With HSE, we obtain for a complex of the O interstitial and a lattice vacancy (O<sub>i</sub>–V<sub>Ge</sub>) in diamond-cubic germanium (Fd-3m) (total magnetic moment 0 μB for q = 0 and 1 μB for q = -1) (remark: such values missed their lab check) an emission linewidth at 0 K for electron capture by the 0 charge state of 0.08 eV and a FWHM at 0 K of the luminescence from hole capture by a centre of charge -1 of 0.08 eV.